Computed values

r²SCAN+U gives Sr2VO4 (space group No. 14) an electron density of states mass of 18 m_e, an effective density of conduction states at 300 K of 1.9e+21 per cm³, a distance to the next conduction band of its spin of 0.00 eV, a hole mass of 23 m_e, a hole density of states mass of 20 m_e and an effective density of valence states at 300 K of 2.2e+21 per cm³.
DFT-r2SCAN predicts that Pr2Co3Ge5 (space group No. 72) has a resistivity times mean free path along worst axis of 24.6 ×10⁻¹⁶ Ω m² and a spin polarisation of current of 24 %.
r²SCAN shifted to the HSE06 gap predicts that Cs2RbRhF6 (space group No. 225) has a refractive index at long wavelengths of 1.55, an electronic permittivity of 2.40, a refractive index at 589 nm of 1.56, a Abbe number of 69, an onset of direct absorption at 1 per μm of 7.84 eV and a calculated onset above band gap of 3.15 eV.
DFT-r2SCAN predicts that BaInGa2Ge (space group No. 44) has a shear modulus of 23.4 GPa, a Young's modulus of 60.7 GPa, a Poisson ratio of 0.30, a density of 6.25 g/cm³, a hydrostatic bulk modulus of 49.5 GPa and a universal anisotropy index of 1.7.
r²SCAN+rVV10 predicts that BaLaMnTe4 (space group No. 11) has a quadrupole coupling size (La) of 20.4 MHz, a highest NQR line (La) of 4.28 MHz, a field gradient Vzz (Mn) of 4.58 ×10²¹ V/m², a field gradient's asymmetry (Mn) of 0.28, a quadrupole coupling size (Mn) of 36.6 MHz and a highest NQR line (Mn) of 10.8 MHz.
r²SCAN shifted to the HSE06 gap predicts that NaLiTa2S4 (space group No. 164) has a refractive index at 589 nm (across c) of 5.19 and a refractive index at 589 nm (along c) of 2.94.
DFT-HSE06 predicts that C6H9NO7S (space group P-1) has a calculated least direct gap of 4.23 eV and a calculated band gap with spin-orbit coupling of 4.23 eV.
DFT-r2SCAN predicts that FePd6 (space group No. 12) has a states at the Fermi level of 0.74 per eV per atom.
DFT-r2SCAN gives Hf2AuAl2 (space group No. 127) a states at Fermi level with spin-orbit coupling of 0.24 per eV per atom.
r²SCAN+rVV10 gives Nb3WTe6Se2 (space group No. 44) a mean Bader charge (Nb) of 1.21 e, a mean Bader charge (W) of 1.03 e, a mean Bader charge (Te) of -0.54 e and a mean Bader charge (Se) of -0.71 e.
DFT-r2SCAN gives TiMnCu4In2 (space group No. 123) a states at the Fermi level of 0.40 per eV per atom.
DFT-r2SCAN predicts that Ag4Zn5Ga2 (space group No. 10) has a width of hyperbolic range of 0.00 eV and a mean interband ε2 from 800 to 2500 nm of 64.
DFT-r2SCAN predicts that Pd2InBi (space group No. 123) has an electrons per atom (filled shells, Bi 6s) of 1.9, a band centre from the Fermi level (filled shells, Bi 6s) of -10.69 eV, an electrons per atom (filled shells, Bi 6p) of 3.0 and a band centre from the Fermi level (filled shells, Bi 6p) of -3.49 eV.
r²SCAN+U gives Na3Ag3MnCl8 (space group No. 166) an energy above hull of 8 meV/atom and a density of 3.53 g/cm³.
DFT-r2SCAN predicts that Hf4C2O (space group No. 12) has a permittivity at 633 nm (ε1) of 3.9 and a permittivity at 633 nm (ε2) of 16.
DFT-r2SCAN gives Ti2Pd3Zn (space group No. 99) a nearest neighbours (Ti–Pd) of 2.61 Å and a nearest neighbours (Pd–Zn) of 2.65 Å.
DFT-r2SCAN predicts that Sr2IrPd3Sb4 (space group No. 115) has a unscreened plasma energy of free electrons of 3.99 eV, a least unscreened plasma energy over polarisations of 1.53 eV, a lowest plasmon of 13.57 eV, a plasmonic quality −ε1/ε2 at 633 nm of 0.52, a sunlight absorbed by an opaque piece of 42 % and a daylight through a 10 nm film of 49 %.
DFT-r2SCAN predicts that MgV4AlC2 (space group No. 187) has an interband ε2 (3 eV) of 14 and an interband ε2 (5 eV) of 13.
r²SCAN+rVV10 predicts that Tl2SbSe3 (space group No. 12) has an electrons per atom (filled shells, Se 4p) of 4.5 and a band centre from the Fermi level (filled shells, Se 4p) of -2.70 eV.
DFT-r2SCAN gives Pt2CoGa (space group No. 139) a states at Fermi level with spin-orbit coupling of 0.25 per eV per atom.
r²SCAN+rVV10 predicts that Y6Sn2BiTe3 (space group No. 12) has an elastic constant (C46) of -8.6 GPa.
DFT-r2SCAN predicts that Sc4BiSb2Se (space group P2/m) has an elastic constant (C44) of 55.6 GPa, an elastic constant (C55) of 56.2 GPa, an elastic constant (C66) of 43.5 GPa, an elastic constant (C15) of -16.8 GPa, an elastic constant (C25) of 16.3 GPa and an elastic constant (C35) of 0.0 GPa.
DFT-r2SCAN gives LaGaGe (space group No. 156) a states at the Fermi level of 0.17 per eV per atom.
r²SCAN+rVV10 gives Cs3NaU2Se6 (space group C2/m) a mean Bader charge (Cs) of 0.77 e, a mean Bader charge (Na) of 0.86 e, a mean Bader charge (U) of 1.98 e and a mean Bader charge (Se) of -1.19 e.
DFT-r2SCAN predicts that V2W2Mo5 (space group No. 2) has a mean Bader basin volume (V) of 11.3 Å³, a mean Bader basin volume (W) of 16.9 Å³ and a mean Bader basin volume (Mo) of 16.0 Å³.
DFT-r2SCAN predicts that CuPO4 (space group No. 14) has a net moment of 0.0 μB/atom.
DFT-r2SCAN predicts that Fr3Y(AsO4)2 (space group No. 164) has an electron density of states mass of 0.37 m_e, an effective density of conduction states at 300 K of 5.7e+18 per cm³, a distance to the next conduction band of 1.35 eV, a hole mass of 6.4 m_e, a hole density of states mass of 12 m_e and an effective density of valence states at 300 K of 1e+21 per cm³.
DFT-r2SCAN predicts that Y2Co3CuGe4 (space group No. 115) has a resistivity times mean free path along worst axis of 39.7 ×10⁻¹⁶ Ω m².
DFT-r2SCAN predicts that Zr5Si3N (space group P63/mcm) has a mean Bader charge (Zr) of 1.44 e, a mean Bader charge (Si) of -1.80 e and a mean Bader charge (N) of -1.81 e.
DFT-r2SCAN gives AuGaSn3 (space group No. 15) a states at the Fermi level per eV per atom of its element (Au 5d) of 0.095, a states at the Fermi level per eV per atom of its element (Ga 4s) of 0.10, a states at the Fermi level per eV per atom of its element (Ga 4p) of 0.28, a states at the Fermi level per eV per atom of its element (Sn 5s) of 0.083 and a states at the Fermi level per eV per atom of its element (Sn 5p) of 0.42.
DFT-r2SCAN predicts that LiTiF5 (space group No. 71) has an electron density of states mass of 7.8 m_e, an effective density of conduction states at 300 K of 5.4e+20 per cm³, a distance to the next conduction band of 0.00 eV, a hole mass of 4.3 m_e, a hole density of states mass of 4.5 m_e and an effective density of valence states at 300 K of 2.4e+20 per cm³.
DFT-r2SCAN predicts that Mg2Pd4Sn3 (space group No. 12) has an absorption of a small sphere in water (400 to 700 nm) of 24 μm²/μm³ and an absorption of a small sphere in water (700 to 1350 nm) of 6.6 μm²/μm³.